When H8Ni3P2O12 in P21/c is calculated with r2SCAN+rVV10, the formation energy from the elements is -1.55 eV per atom.